{"compound": "Sc2RuIr", "system": "(110) film, about 9 Å thick, with Ag for the outermost Ir", "method": "GGA-PBEsol", "work function [eV]": 4.20}
{"compound": "YScSi", "space_group": "I4/mmm", "system": "(100) surface, 4.2 Å film", "method": "r2SCAN+D3(BJ)", "work function [eV]": 3.11}
{"compound": "RuCoSi2", "space_group": "P21", "system": "(001) surface, 9.2 Å film", "method": "r²SCAN", "remark": "doubtful", "work function [eV]": 4.46}
{"compound": "La3Mn2N5", "space_group": "No. 71", "system": "(100) face, 5.4 Å film", "method": "r²SCAN", "remark": "not the ground state; doubtful: the cell's symmetry or starting geometry may have kept it from a lower structure", "work function [eV]": 3.07}
{"compound": "IrSb", "space_group": "No. 194", "system": "(11-20) face, 8.0 Å film", "method": "r2SCAN+SOC", "work function [eV]": 5.01}
{"compound": "CaCo2BP", "space_group": "No. 107", "system": "(100) face, 3.6 Å film", "method": "LDA", "work function [eV]": 3.46}
{"compound": "Sr8RhAu2", "space_group": "No. 12", "system": "(010) face, 9.6 Å film", "method": "HSE", "work function [eV]": 2.42}
{"compound": "BaIrPtGa2", "space_group": "No. 129", "system": "(100) face, 6.6 Å film", "method": "GGA-PBEsol", "work function [eV]": 3.63}
{"compound": "ordered Sb2Se0.5Te2.5", "space_group": "No. 44", "system": "(100) face, 8.7 Å film", "method": "r²SCAN", "work function [eV]": 4.20}
{"compound": "marcasite-type nickel diselenide", "system": "(100) face, 12.1 Å film", "method": "r2SCAN+rVV10", "work function [eV]": 5.14}
{"compound": "Fe", "space_group": "P6/mmm", "system": "(10-10) surface, 4.5 Å film", "method": "PBEsol+SOC", "work function [eV]": 4.30, "experiment": "Fe (Im-3m): work function = 4.63 eV (photoelectric threshold)"}
{"compound": "Sr3RhN3", "space_group": "No. 176", "system": "(0001) face, 5.3 Å film", "method": "r2SCAN+SOC", "work function [eV]": 2.67}
{"compound": "ordered TaW0.5Mo0.5C2", "space_group": "No. 156", "system": "(11-20) face, 4.4 Å film", "method": "r²SCAN", "work function [eV]": 4.25}
{"compound": "Ta2VW3", "space_group": "P4/mmm", "system": "(110) surface, 4.5 Å film", "method": "GGA-PBEsol", "work function [eV]": 4.71}
{"compound": "trimanganese dinitride (Mn3N2)", "system": "(101) thin film, about 11 Å thick", "method": "vdW-DF-C09", "remark": "not the ground state; doubtful", "work function [eV]": 4.35}
{"compound": "HfNbPd", "system": "(100) thin film, about 8 Å thick (on the ordered crystal's own axes), with Ni for the outermost Pd", "method": "r²SCAN", "work function [eV]": 3.55}
{"compound": "SrSn2Ge2", "system": "(11-20) thin film, about 10 Å thick (on the ordered crystal's own axes), with Pb for the outermost Sn", "method": "GGA-PBEsol", "work function [eV]": 3.74}
{"compound": "AgCu2Al", "space_group": "Pmmn", "system": "(001) surface, 14.0 Å film", "method": "HSE", "remark": "doubtful", "work function [eV]": 4.30}
{"compound": "TaNi4P2", "space_group": "No. 136", "system": "(001) face, 5.2 Å film", "method": "GGA-PBEsol", "work function [eV]": 4.87}
{"compound": "V4Fe5Ga", "space_group": "P4/mmm", "system": "(110) surface, 8.0 Å film", "method": "GGA-PBEsol", "work function [eV]": 4.70}
{"compound": "Ti5Si", "space_group": "No. 155", "system": "(10-10) face, 8.6 Å film", "method": "BEEF-vdW", "work function [eV]": 3.56}
{"compound": "AlAsO4", "space_group": "Cmmm", "system": "(100) surface, 15.0 Å film", "method": "vdW-DF-cx", "work function [eV]": 7.72}
{"compound": "Pd6ZnSi", "space_group": "No. 139", "system": "(100) face, 8.1 Å film", "method": "HSE", "work function [eV]": 4.79}
{"compound": "LaPd2Sn2", "space_group": "No. 12", "system": "(110) face, 13.0 Å film", "method": "r2SCAN+SOC", "work function [eV]": 4.52}
{"compound": "ZrCoGe", "space_group": "No. 129", "system": "(100) face, 13.3 Å film", "method": "r2SCAN+rVV10", "work function [eV]": 3.92}
{"compound": "CoNi4Cu3", "space_group": "No. 156", "system": "(11-20) face, 6.2 Å film", "method": "SOGGA", "work function [eV]": 4.53}
{"compound": "L10 FeNi", "space_group": "No. 123", "system": "(110) face, 3.5 Å film", "method": "PBEsol+SOC", "work function [eV]": 4.74}
{"compound": "HfNbMn2", "space_group": "No. 123", "system": "(110) face, 8.7 Å film", "method": "MVS", "remark": "doubtful", "work function [eV]": 4.43}
{"compound": "CaIr2O6", "space_group": "P-31m", "system": "(11-20) surface, 5.2 Å film", "method": "GGA-PBEsol", "remark": "doubtful", "work function [eV]": 5.62}
{"compound": "YbAl2Si2", "space_group": "No. 164", "system": "(11-20) face, 16.5 Å film", "method": "MS-PBEl", "work function [eV]": 3.82}
{"compound": "NbW2S3Te3", "space_group": "Cm", "system": "sheet, 3 layers", "method": "r2SCAN+rVV10", "remark": "doubtful", "work function [eV]": 5.05}
{"compound": "VSnSSe3", "space_group": "No. 6", "system": "free-standing 2D crystal, 1 layer", "method": "r2SCAN+D3(BJ)", "work function [eV]": 5.82}